* Si<sub>11</sub>C<sub>3</sub> in Cm, #8, substitutional tin on the silicon site (Sn<sub>Si</sub>) (site 7 of 11), 1 of 33 replaced: r2SCAN lattice constant a 6.096 Å, lattice constant b 3.520 Å, lattice constant c 21.15 Å, mean distance from the doped site to its 4 nearest neighbours 2.463 Å, change in volume per atom 1.296 %
* CaRh<sub>2</sub> in Fd-3m, #227: r2SCAN lattice constant a 7.514 Å; vs expt.: a = 7.525 Å (C15)